r2SCAN shifted to the HSE06 gap predicts that BiTaW2O10 [Amm2] has a calculated absorption onset energy minus bandgap of 0.96 eV, a direct absorption edge (α = 10 μm⁻¹) of 3.09 eV, a 589 nm absorption coefficient due to k-conserving transitions of 0.00 per μm and an ideal solar cell efficiency η (thickness L = 0.5 μm, direct absorption) of 5.1 %.

r2SCAN shifted to the HSE06 gap gives MgAs$_2$Se$_4$ [C2/m, No. 12] a calculated absorption onset energy minus bandgap of 0.25 eV, a direct absorption edge (α = 10 μm⁻¹) of 1.80 eV, a 589 nm absorption coefficient due to k-conserving transitions of 18 per μm and an ideal solar cell efficiency η (thickness L = 0.5 μm, direct absorption) of 25.5 %.

r2SCAN shifted to the HSE06 gap predicts that Ba2HfZrN4 [P4mm] has a calculated absorption onset energy minus bandgap of 0.01 eV, a direct absorption edge (α = 10 μm⁻¹) of 2.96 eV, a 589 nm absorption coefficient due to k-conserving transitions of 0.00 per μm and an ideal solar cell efficiency η (thickness L = 0.5 μm, direct absorption) of 18.3 %.

r2SCAN+rVV10 shifted to the HSE06 gap predicts that AuPbF$_5$ [C2/c, No. 15] has a calculated absorption onset energy minus bandgap of 0.02 eV, a direct absorption edge (α = 10 μm⁻¹) of 6.01 eV, a 589 nm absorption coefficient due to k-conserving transitions of 0.00 per μm and an ideal solar cell efficiency η (thickness L = 0.5 μm, direct absorption) of 7.7 %.

r2SCAN+rVV10 shifted to the HSE06 gap gives Ba$_3$BAsS$_7$ [Pnma, No. 62] a calculated absorption onset energy minus bandgap of 0.42 eV, a direct absorption edge (α = 10 μm⁻¹) of 4.05 eV, a 589 nm absorption coefficient due to k-conserving transitions of 0.00 per μm and an ideal solar cell efficiency η (thickness L = 0.5 μm, direct absorption) of 5.1 %.

r2SCAN shifted to the HSE06 gap with spin–orbit coupling gives YFrTe$_2$ [R$\bar{3}$m, No. 166] a calculated absorption onset energy minus bandgap of 0.74 eV, a direct absorption edge (α = 10 μm⁻¹) of 2.60 eV, a 589 nm absorption coefficient due to k-conserving transitions of 0.00 per μm and an ideal solar cell efficiency η (thickness L = 0.5 μm, direct absorption) of 10.2 %.

r2SCAN shifted to the HSE06 gap gives OsSr$_2$CsO$_5$ [Immm, No. 71] a calculated absorption onset energy minus bandgap of 0.10 eV, a direct absorption edge (α = 10 μm⁻¹) of 2.80 eV, a 589 nm absorption coefficient due to k-conserving transitions of 0.00 per μm and an ideal solar cell efficiency η (thickness L = 0.5 μm, direct absorption) of 7.9 %.

r2SCAN+rVV10 shifted to the HSE06 gap predicts that BiAg$_3$Cl$_7$ [Cm, No. 8] has a calculated absorption onset energy minus bandgap of 0.00 eV, a direct absorption edge (α = 10 μm⁻¹) of 1.04 eV, a 589 nm absorption coefficient due to k-conserving transitions of 2.5 per μm and an ideal solar cell efficiency η (thickness L = 0.5 μm, direct absorption) of 28.5 %.

r2SCAN shifted to the HSE06 gap predicts that Ru$_3$Ba$_2$O$_8$ [C2/m, No. 12] has a calculated absorption onset energy minus bandgap of 0.02 eV, a direct absorption edge (α = 10 μm⁻¹) of 2.22 eV, a 589 nm absorption coefficient due to k-conserving transitions of 5.7 per μm and an ideal solar cell efficiency η (thickness L = 0.5 μm, direct absorption) of 23.5 %.

r2SCAN+rVV10 shifted to the HSE06 gap predicts that InSr$_3$As$_3$ [Pnma, No. 62] has a calculated absorption onset energy minus bandgap of 0.08 eV, a direct absorption edge (α = 10 μm⁻¹) of 2.40 eV, a 589 nm absorption coefficient due to k-conserving transitions of 6.6 per μm and an ideal solar cell efficiency η (thickness L = 0.5 μm, direct absorption) of 30.1 %.

r2SCAN+rVV10 shifted to the HSE06 gap predicts that Fe$_2$KRbSe$_4$ [C2, No. 5] has a calculated absorption onset energy minus bandgap of 0.24 eV, a direct absorption edge (α = 10 μm⁻¹) of 2.63 eV, a 589 nm absorption coefficient due to k-conserving transitions of 0.00 per μm and an ideal solar cell efficiency η (thickness L = 0.5 μm, direct absorption) of 15.1 %.

r2SCAN+rVV10 shifted to the HSE06 gap gives La$_2$OCl$_3$ [C2/m, No. 12] a calculated absorption onset energy minus bandgap of 0.03 eV, a direct absorption edge (α = 10 μm⁻¹) of 1.80 eV and an ideal solar cell efficiency η (thickness L = 0.5 μm, direct absorption) of 26.7 %.

r2SCAN+rVV10 shifted to the HSE06 gap predicts that FeFrTe$_2$ [Immm, No. 71] has a calculated absorption onset energy minus bandgap of 0.35 eV, a direct absorption edge (α = 10 μm⁻¹) of 1.96 eV, a 589 nm absorption coefficient due to k-conserving transitions of 26 per μm and an ideal solar cell efficiency η (thickness L = 0.5 μm, direct absorption) of 21.4 %.

r2SCAN shifted to the HSE06 gap gives Zr$_2$ZnF$_{11}$ [C2/c, No. 15] a calculated absorption onset energy minus bandgap of 0.02 eV, a direct absorption edge (α = 10 μm⁻¹) of 2.80 eV, a 589 nm absorption coefficient due to k-conserving transitions of 0.00 per μm and an ideal solar cell efficiency η (thickness L = 0.5 μm, direct absorption) of 15.8 %.

r2SCAN shifted to the HSE06 gap with spin–orbit coupling gives RbK3Cd2Pb2 [Pm] a calculated absorption onset energy minus bandgap of 0.26 eV, a direct absorption edge (α = 10 μm⁻¹) of 1.23 eV, a 589 nm absorption coefficient due to k-conserving transitions of 69 per μm and an ideal solar cell efficiency η (thickness L = 0.5 μm, direct absorption) of 6.4 %.

r2SCAN+rVV10 shifted to the HSE06 gap gives C$_{16}$H$_{14}$N$_2$OS [P2$_1$, No. 4] a calculated absorption onset energy minus bandgap of 0.00 eV, a direct absorption edge (α = 10 μm⁻¹) of 2.75 eV, a 589 nm absorption coefficient due to k-conserving transitions of 0.00 per μm and an ideal solar cell efficiency η (thickness L = 0.5 μm, direct absorption) of 8.8 %.

r2SCAN+rVV10 shifted to the HSE06 gap gives InHg$_2$KSe$_4$ [I222, No. 23] a calculated absorption onset energy minus bandgap of 0.30 eV, a direct absorption edge (α = 10 μm⁻¹) of 3.17 eV, a 589 nm absorption coefficient due to k-conserving transitions of 0.00 per μm and an ideal solar cell efficiency η (thickness L = 0.5 μm, direct absorption) of 12.4 %.

r2SCAN+rVV10 shifted to the HSE06 gap predicts that PuH2Cl8 [P-1] has a calculated absorption onset energy minus bandgap of 0.27 eV, a direct absorption edge (α = 10 μm⁻¹) of 1.90 eV, a 589 nm absorption coefficient due to k-conserving transitions of 17 per μm and an ideal solar cell efficiency η (thickness L = 0.5 μm, direct absorption) of 24.0 %.

r2SCAN shifted to the HSE06 gap predicts that BaAuSe$_2$O$_6$ [C2/c, No. 15] has a calculated absorption onset energy minus bandgap of 0.04 eV, a direct absorption edge (α = 10 μm⁻¹) of 2.36 eV, a 589 nm absorption coefficient due to k-conserving transitions of 0.00 per μm and an ideal solar cell efficiency η (thickness L = 0.5 μm, direct absorption) of 5.2 %.

r2SCAN+rVV10 shifted to the HSE06 gap predicts that Tl2CN2 [P-1] has a calculated absorption onset energy minus bandgap of 0.48 eV, a direct absorption edge (α = 10 μm⁻¹) of 2.80 eV, a 589 nm absorption coefficient due to k-conserving transitions of 0.00 per μm and an ideal solar cell efficiency η (thickness L = 0.5 μm, direct absorption) of 9.1 %.

r2SCAN shifted to the HSE06 gap gives RuNaO$_2$F$_2$ [P2$_1$/c, No. 14] a calculated absorption onset energy minus bandgap of 0.13 eV, a direct absorption edge (α = 10 μm⁻¹) of 1.98 eV and an ideal solar cell efficiency η (thickness L = 0.5 μm, direct absorption) of 22.4 %.

r2SCAN+rVV10 shifted to the HSE06 gap predicts that ThCu$_2$Ba$_2$Se$_5$ [C2/m, No. 12] has a calculated absorption onset energy minus bandgap of 0.20 eV, a direct absorption edge (α = 10 μm⁻¹) of 3.02 eV, a 589 nm absorption coefficient due to k-conserving transitions of 2.5 per μm and an ideal solar cell efficiency η (thickness L = 0.5 μm, direct absorption) of 23.3 %.

r2SCAN+rVV10 shifted to the HSE06 gap gives C$_{10}$H$_9$NO$_4$ [P$\bar{1}$, No. 2] a calculated absorption onset energy minus bandgap of 0.08 eV, a direct absorption edge (α = 10 μm⁻¹) of 3.25 eV, a 589 nm absorption coefficient due to k-conserving transitions of 0.00 per μm and an ideal solar cell efficiency η (thickness L = 0.5 μm, direct absorption) of 2.6 %.

r2SCAN+rVV10 shifted to the HSE06 gap gives GdPoCl [P4/nmm, No. 129] a calculated absorption onset energy minus bandgap of 0.35 eV, a direct absorption edge (α = 10 μm⁻¹) of 1.80 eV, a 589 nm absorption coefficient due to k-conserving transitions of 8.5 per μm and an ideal solar cell efficiency η (thickness L = 0.5 μm, direct absorption) of 22.9 %.